DFT results

According to RPBE, B2 PdBe (remark: not checked against measurements; the lattice has imaginary phonons at 295 K in one or more functionals) has a resistivity–mean free path product, constant-λ approximation of 8.04 ×10⁻¹⁶ Ω m².
At the r²SCAN level, monoclinic PdBi in No. 14 (r²SCAN geometry, a < c < b setting) shows a ρλ product (constant mean free path, from the direction-averaged conductivity) of 14.5 ×10⁻¹⁶ Ω m².
According to LAK, MoSi2-type Ti₂Zn (r2SCAN lattice parameters and atomic positions) has a ρ₀λ product along a (constant mean free path approximation) of 10.2 ×10⁻¹⁶ Ω m², a c-axis ρ₀λ figure of merit in the constant-mean-free-path approximation of 15.8 ×10⁻¹⁶ Ω m² and a ρλ product (constant mean free path, from the direction-averaged conductivity) of 11.5 ×10⁻¹⁶ Ω m².
According to r²SCAN, tetragonal Nb₃Ga₂ in No. 127 (r2SCAN lattice parameters and atomic positions) has a ρ₀λ product along a (constant mean free path approximation) of 24.9 ×10⁻¹⁶ Ω m², a c-axis ρ₀λ figure of merit in the constant-mean-free-path approximation of 11.5 ×10⁻¹⁶ Ω m² and a ρλ product (constant mean free path, from the direction-averaged conductivity) of 18.0 ×10⁻¹⁶ Ω m².
At the LAK level, rhombohedral Bi₃Se₄ in No. 166 (r2SCAN lattice parameters and atomic positions) (remark: without dispersion, so weakly bound layers or chains may lie too far apart) shows a ρ₀λ product along a (constant mean free path approximation) of 24.2 ×10⁻¹⁶ Ω m², a c-axis ρ₀λ figure of merit in the constant-mean-free-path approximation of 100 ×10⁻¹⁶ Ω m² and a ρλ product (constant mean free path, from the direction-averaged conductivity) of 32.4 ×10⁻¹⁶ Ω m².
At the r²SCAN level, YReB4 in Pbam (r2SCAN structure, axes c < a < b) shows a ρ₀λ product along a (constant mean free path approximation) of 20.7 ×10⁻¹⁶ Ω m², a (ρ₀λ)_b, constant mean free path of 40.8 ×10⁻¹⁶ Ω m², a c-axis ρ₀λ figure of merit in the constant-mean-free-path approximation of 25.8 ×10⁻¹⁶ Ω m² and a ρλ product (constant mean free path, from the direction-averaged conductivity) of 26.9 ×10⁻¹⁶ Ω m².
At the r2SCAN+SOC level, orthorhombic Ni₅Ga₃Sn₂ in No. 63 (r²SCAN geometry, a < c < b setting) shows a ρ₀λ product along a (constant mean free path approximation) of 9.09 ×10⁻¹⁶ Ω m², a (ρ₀λ)_b, constant mean free path of 15.8 ×10⁻¹⁶ Ω m², a c-axis ρ₀λ figure of merit in the constant-mean-free-path approximation of 19.1 ×10⁻¹⁶ Ω m² and a ρλ product (constant mean free path, from the direction-averaged conductivity) of 13.3 ×10⁻¹⁶ Ω m².
According to LAK, tetragonal Ba₂Bi in No. 139 (r2SCAN lattice parameters and atomic positions) (remark: without dispersion, so weakly bound layers or chains may lie too far apart) has a ρ₀λ product along a (constant mean free path approximation) of 39.6 ×10⁻¹⁶ Ω m², a c-axis ρ₀λ figure of merit in the constant-mean-free-path approximation of 732 ×10⁻¹⁶ Ω m² and a ρλ product (constant mean free path, from the direction-averaged conductivity) of 57.9 ×10⁻¹⁶ Ω m².
According to LAK, hexagonal Pt₂Si₃ in No. 194 (r2SCAN lattice parameters and atomic positions) has a ρ₀λ product along a (constant mean free path approximation) of 11.7 ×10⁻¹⁶ Ω m², a c-axis ρ₀λ figure of merit in the constant-mean-free-path approximation of 18.9 ×10⁻¹⁶ Ω m² and a ρλ product (constant mean free path, from the direction-averaged conductivity) of 13.4 ×10⁻¹⁶ Ω m².
According to LAK, hexagonal CaCdSn in No. 189 (r2SCAN lattice parameters and atomic positions) (remark: its Fermi surface is small, so slight doping could change this greatly) has a ρ₀λ product along a (constant mean free path approximation) of 203 ×10⁻¹⁶ Ω m², a c-axis ρ₀λ figure of merit in the constant-mean-free-path approximation of 292 ×10⁻¹⁶ Ω m² and a ρλ product (constant mean free path, from the direction-averaged conductivity) of 226 ×10⁻¹⁶ Ω m².
At the r²SCAN level, CrB-type ZrAl in No. 63 (remark: not checked against measurements) shows a ρ₀λ product along a (constant mean free path approximation) of 7.31 ×10⁻¹⁶ Ω m², a (ρ₀λ)_b, constant mean free path of 22.2 ×10⁻¹⁶ Ω m², a c-axis ρ₀λ figure of merit in the constant-mean-free-path approximation of 20.9 ×10⁻¹⁶ Ω m² and an orientation-averaged ρ₀λ figure of merit in the constant-mean-free-path approximation of 13.1 ×10⁻¹⁶ Ω m².
At the r2SCAN+SOC level, tetragonal SrAu₂Si₂ in No. 139 (r2SCAN lattice parameters and atomic positions) shows a ρ₀λ product along a (constant mean free path approximation) of 15.5 ×10⁻¹⁶ Ω m², a c-axis ρ₀λ figure of merit in the constant-mean-free-path approximation of 13.1 ×10⁻¹⁶ Ω m² and a ρλ product (constant mean free path, from the direction-averaged conductivity) of 14.6 ×10⁻¹⁶ Ω m².